First-principles data

Q: What does r²SCAN-L give for ordered ZnS0.75Te0.25 (No. 121)?
A: The direction-averaged hole mass mh (harmonic mean) is 0.361 m_e.

Q: What does r²SCAN+rVV10+SOC give for AlIn2GaP3Sb (Pm)?
A: The direction-averaged hole mass mh (harmonic mean) is 0.170 m_e and the energy of mixing ΔE_mix (reference states: In3GaP3Sb and Al3GaP3Sb, both in space group Amm2) is 4.974 meV atom⁻¹.

Task: estimate the BEEF-vdW result for AuBa2N (No. 160).
Answer: direction-averaged hole mass mh (harmonic mean) 1.222 m_e

Q: What does r2SCAN meta-GGA give for Pb6Sn2Te3SSe4 (Cm)?
A: The direction-averaged hole mass mh (harmonic mean) is 0.167 m_e and the energy of mixing ΔE_mix (reference states: Pb3SnS2Se2 and Pb3SnTe2Se2, both in space group R-3m) is 7.16 meV atom⁻¹.

Q: What does r²SCAN+D3(BJ) give for Ge2PtS2Te2 (No. 12) (remark: doubtful: the gap is so narrow that the bands may be inverted)?
A: The direction-averaged hole mass mh (harmonic mean) is 0.459 m_e.

Q: What does r²SCAN+rVV10+SOC give for a 2D sheet of InSbTe3 (No. 62) (1 layer)?
A: The direction-averaged hole mass mh (harmonic mean) is 0.373 m_e.

Q: What does r²SCAN+D3(BJ) give for a 2D sheet of GeO6Pd2 (No. 12) (2 layers)?
A: The direction-averaged hole mass mh (harmonic mean) is 2.666 m_e.

Task: estimate the GGA-PBEsol result for Ca2Ag3AuSi2S8 (P2).
Answer: direction-averaged hole mass mh (harmonic mean) 2.074 m_e and median photon energy hν for optical transitions 4.987 eV

Q: What does DFT-LDA give for a sheet of Sb6S4Te5 (Cm) (2 layers)?
A: The direction-averaged hole mass mh (harmonic mean) is 0.769 m_e.

Q: What does r2SCAN meta-GGA give for Be4Zn3CdS2Te6 (Fmm2)?
A: The direction-averaged hole mass mh (harmonic mean) is 0.325 m_e and the energy of mixing ΔE_mix (reference states: Be2Cd2STe3 and Be2Zn2STe3, both in space group Pmm2) is 6.647 meV atom⁻¹.

Q: What does r2SCAN meta-GGA give for Al3As5Ga2InP (No. 8)?
A: The direction-averaged hole mass mh (harmonic mean) is 0.217 m_e and the energy of mixing ΔE_mix (reference states: InAl5PAs5 and InGa5PAs5, both in space group Cm) is 2.644 meV atom⁻¹.

Task: estimate the GGA-PBEsol result for Cd2SSe3Sn (No. 1).
Answer: direction-averaged hole mass mh (harmonic mean) 0.234 m_e and energy of mixing ΔE_mix (reference states: Cd2SnSe4 and Cd2SnS4, both in space group I-4) 1.677 meV atom⁻¹

Task: estimate the SG4 result for Ga2NbO8P (No. 81) (remark: doubtful).
Answer: direction-averaged hole mass mh (harmonic mean) 6.460 m_e

Task: estimate the MS0 result for AgCu2PSe4 (No. 121).
Answer: direction-averaged hole mass mh (harmonic mean) 0.239 m_e

Task: estimate the r²SCAN+SOC result for As2MgSb2Si2Zn (No. 5).
Answer: direction-averaged hole mass mh (harmonic mean) 0.162 m_e and energy of mixing ΔE_mix (reference states: MgSiSbAs and ZnSiSbAs, both in space group I212121) 11.29 meV atom⁻¹

Q: What does r2SCAN meta-GGA give for PtSnSe (Pca21)?
A: The direction-averaged hole mass mh (harmonic mean) is 0.396 m_e.

Task: estimate the r2SCAN meta-GGA result for Al3Cu3Se8Si (No. 81).
Answer: direction-averaged hole mass mh (harmonic mean) 0.666 m_e

Task: estimate the r2SCAN meta-GGA result for AuBaSbTe3 (No. 11).
Answer: direction-averaged hole mass mh (harmonic mean) 0.855 m_e

Task: estimate the GGA-PBEsol result for AlCrGa2O6 (No. 146) (remark: doubtful).
Answer: direction-averaged hole mass mh (harmonic mean) 4.108 m_e

Task: estimate the r2SCAN meta-GGA result for Cs2AgBiI4Br2 (I4/mmm).
Answer: direction-averaged hole mass mh (harmonic mean) 0.350 m_e

Task: estimate the r2SCAN meta-GGA result for Rb3K2CuAs2 (R-3m) (remark: doubtful).
Answer: direction-averaged hole mass mh (harmonic mean) 1.408 m_e

Task: estimate the r2SCAN meta-GGA result for Be6CdHgS8 (No. 216).
Answer: direction-averaged hole mass mh (harmonic mean) 0.523 m_e and energy of mixing ΔE_mix (reference states: Be3HgS4 and Be3CdS4, both in space group P-43m) -0.029 meV atom⁻¹

Q: What does r2SCAN meta-GGA give for AsN2PSr4Zn2 (No. 6)?
A: The direction-averaged hole mass mh (harmonic mean) is 0.281 m_e and the energy of mixing ΔE_mix (reference states: Sr2ZnNAs and Sr2ZnNP, both in space group P21/m) is 1.711 meV atom⁻¹.

Q: What does r²SCAN+rVV10 give for Cs2PbSn2Te4 (No. 12)?
A: The direction-averaged hole mass mh (harmonic mean) is 0.490 m_e.

Task: estimate the rVV10 result for CrO5P (No. 85) (remark: doubtful).
Answer: direction-averaged hole mass mh (harmonic mean) 4.375 m_e

Task: estimate the GGA-PBEsol result for Sc2In2GaN5 (Immm) (remark: doubtful).
Answer: direction-averaged hole mass mh (harmonic mean) 0.476 m_e

Task: estimate the GGA-PBEsol result for CdNa2Se4Si (No. 121).
Answer: direction-averaged hole mass mh (harmonic mean) 0.872 m_e

Q: What does r2SCAN meta-GGA give for Sn2HgO2Cl2 (C2/m)?
A: The direction-averaged hole mass mh (harmonic mean) is 1.217 m_e, the Hill shear modulus is 9.04 GPa, the Hill-averaged Young's modulus is 23.85 GPa, the isotropic Poisson ratio (VRH) is 0.319, the polycrystalline longitudinal sound velocity is 2.431 km s⁻¹ and the vt (polycrystal) is 1.254 km s⁻¹.

Task: estimate the DFT-LDA result for Ge3S4Se4Sn (No. 16).
Answer: direction-averaged hole mass mh (harmonic mean) 6.830 m_e and energy of mixing ΔE_mix (reference states: SnSSe and GeSSe, both in space group Pccm) 4.440 meV atom⁻¹

Task: estimate the N12 result for Sr6IrRhC6P4N2 (Pm) (remark: doubtful: the gap is so narrow that the bands may be inverted).
Answer: direction-averaged hole mass mh (harmonic mean) 1.298 m_e

Q: What does r²SCAN+D3(BJ) give for HfZrSnS6 (R3)?
A: The direction-averaged hole mass mh (harmonic mean) is 0.865 m_e.

Q: What does GFN1-xTB (tight binding) give for AlAs3B3N (No. 38)?
A: The direction-averaged hole mass mh (harmonic mean) is 0.244 m_e, the Hill shear modulus is 93.70 GPa, the Hill-averaged Young's modulus is 230.0 GPa, the maximum zone-centre vibrational frequency of the computational cell is 755.5 cm⁻¹, the isotropic Poisson ratio (VRH) is 0.227 and the polycrystalline longitudinal sound velocity is 7.393 km s⁻¹.